1. carbon (Fd-3m, No. 227), in tension along [111], other stresses relaxed: r2SCAN meta-GGA d(C–C) (most elongated C–C bond, tensile strain ε = 12.5%) 1.790 Å, d(C–C) (most elongated C–C bond, tensile strain ε = 13.8%) 1.826 Å, d(C–C) (most elongated C–C bond, tensile strain ε = 15%) 1.886 Å